DFT results

Compound & Space group & Case & measured & Functional & Remark & Result \\
\hline
ordered W$_{0.5}$Mo$_{0.5}$SSe & No. 187 & - & - & GFN1-xTB (tight binding) & - & hole effective mass (harmonic mean over directions) 1.048 m_e; polycrystalline shear modulus in the Voigt-Reuss-Hill approximation 29.95 GPa; Hill-averaged Young's modulus 75.83 GPa; c$_{11}$ 166.7 GPa; c$_{12}$ 31.82 GPa \\
In2ScAlN4 & Cm & on the lattice of In2GaAlN4 & - & PBE & - & hole effective mass (harmonic mean over directions) 1.758 m_e \\
PbZrO$_{2}$Se & No. 123 & at 5 GPa & - & optB88-vdW & - & hole effective mass (harmonic mean over directions) 0.164 m_e \\
TaSbO$_{5}$ & No. 10 & - & - & PBE & doubtful & hole effective mass (harmonic mean over directions) 2.280 m_e \\
antifluorite Na$_{2}$Se & - & -1% biaxial strain in the (110) plane & - & PBEsol+SOC & - & hole effective mass (harmonic mean over directions) 0.761 m_e \\
InAl2P2As & P3m1 & +1.12% shear strain between [1-100] and [11-20] & - & LDA & - & hole effective mass (harmonic mean over directions) 0.222 m_e; E$_{strain}$ 0.385 meV atom⁻¹; tangential stress 0.493 GPa \\
Hf2SiN4 & I-42d & on the lattice of Ge2SiN4 & - & PBEsol & - & hole effective mass (harmonic mean over directions) 1.333 m_e \\
Sc$_{2}$GaAl$_{2}$As$_{5}$ (scandium gallium aluminum arsenide) & No. 44 & - & - & PBEsol & - & hole effective mass (harmonic mean over directions) 0.399 m_e \\
NaAgCl$_{2}$ (sodium silver chloride) & No. 164 & -0.75% biaxial strain in the (0001) plane & - & PBE & - & hole effective mass (harmonic mean over directions) 1.366 m_e \\
In$_{3}$Ga$_{2}$AlP$_{6}$ (indium gallium aluminum phosphide) & No. 8 & on the lattice of In3Ga2AlAs6 & - & PBEsol+D3(BJ) & doubtful: the gap is so narrow that the bands may be inverted & hole effective mass (harmonic mean over directions) 0.074 m_e \\
PbZrO$_{3}$ (lead zirconium oxide) & No. 38 & +2% biaxial strain in the (001) plane & - & LDA & - & hole effective mass (harmonic mean over directions) 0.569 m_e; E$_{strain}$ 9.453 meV atom⁻¹; mean in-plane stress (negative in compression) 5.279 GPa \\
Mg4TeSe3 & R3m & - & - & RPBE & - & hole effective mass (harmonic mean over directions) 0.534 m_e \\
Y2Al3BN6 & Cm & at 1.5 GPa & - & r²SCAN & doubtful & hole effective mass (harmonic mean over directions) 3.372 m_e \\
InGa2AlS6 & R3 & - & - & PBE & - & hole effective mass (harmonic mean over directions) 0.636 m_e \\
ordered Ge$_{0.5}$Si$_{2.5}$N$_{4}$ & No. 6 & +3% biaxial strain in the (001) plane, other dimensions held & - & GFN1-xTB (tight binding) & - & hole effective mass (harmonic mean over directions) 1.844 m_e; E$_{strain}$ 26.25 meV atom⁻¹; mean in-plane stress (negative in compression) 11.37 GPa \\
ordered Hf$_{0.25}$Ti$_{0.75}$O$_{2}$ & No. 111 & - & - & PBEsol & doubtful & hole effective mass (harmonic mean over directions) 1.608 m_e \\
orthorhombic Na$_{2}$CrO$_{4}$ & No. 63 & - & - & optB88-vdW & doubtful & hole effective mass (harmonic mean over directions) 3.583 m_e \\
Ca4Al2TaNbO12 & I4/mmm & - & - & r²SCAN+rVV10 & doubtful & hole effective mass (harmonic mean over directions) 1.308 m_e \\
PbSrTi$_{2}$O$_{6}$ (lead strontium titanium oxide) & No. 99 & - & - & PBEsol & doubtful & hole effective mass (harmonic mean over directions) 1.538 m_e \\
rutile HfO$_{2}$ & - & +2% uniaxial strain along [110] & - & PBE & - & hole effective mass (harmonic mean over directions) 2.256 m_e \\
GaAl$_{2}$P$_{2}$N & No. 44 & - & - & r²SCAN & - & hole effective mass (harmonic mean over directions) 0.349 m_e \\
KScHf$_{2}$O$_{6}$ (potassium scandium hafnium oxide) & No. 123 & - & - & PBEsol & - & hole effective mass (harmonic mean over directions) 1.187 m_e \\
Se & No. 154 & - & Se (trigonal, P3121): hole mass 1.4 m_e (density-of-states) & r²SCAN+D3(BJ) & doubtful & hole effective mass (harmonic mean over directions) 1.549 m_e \\
Bi2InGaO6 & P-6m2 & - & - & PBEsol & - & hole effective mass (harmonic mean over directions) 1.317 m_e; polycrystalline shear modulus in the Voigt-Reuss-Hill approximation 42.91 GPa; Hill-averaged Young's modulus 117.4 GPa; c$_{11}$ 188.7 GPa; c$_{12}$ 126.9 GPa \\
ordered Sc$_{0.5}$In$_{0.5}$N & No. 156 & - & - & r²SCAN & - & hole effective mass (harmonic mean over directions) 0.430 m_e \\
rhombohedral BiFeO3 & R3c & +0.5% biaxial strain in the (0001) plane & - & PBE & doubtful & hole effective mass (harmonic mean over directions) 3.400 m_e \\
SrZrO3 & Pnma & +1.5% uniaxial strain along [010] & - & rev-vdW-DF2 & doubtful & hole effective mass (harmonic mean over directions) 7.162 m_e \\
Hf$_{2}$ZrGeSi$_{2}$N$_{8}$ & No. 5 & -1% uniaxial strain along [010] & - & PBEsol & doubtful & hole effective mass (harmonic mean over directions) 1.321 m_e \\
ordered Sn$_{0.5}$Si$_{0.5}$O$_{2}$ & No. 5 & +3% uniaxial strain along [001] & - & MS2 & doubtful & hole effective mass (harmonic mean over directions) 6.268 m_e \\
ordered Mg$_{0.75}$Zn$_{0.25}$O & No. 156 & -3% biaxial strain in the (11-20) plane & - & PBE+D4 & - & hole effective mass (harmonic mean over directions) 1.115 m_e \\
tetragonal PbTiO$_{3}$ & - & -1.6% biaxial strain in the (110) plane & - & LDA & - & hole effective mass (harmonic mean over directions) 0.417 m_e; E$_{strain}$ 4.620 meV atom⁻¹; mean in-plane stress (negative in compression) -3.947 GPa \\
InGaS2 & P63mc & - & - & rVV10 & - & hole effective mass (harmonic mean over directions) 0.217 m_e; polycrystalline shear modulus in the Voigt-Reuss-Hill approximation 17.26 GPa; Hill-averaged Young's modulus 44.01 GPa; c$_{11}$ 83.03 GPa; c$_{12}$ 25.86 GPa \\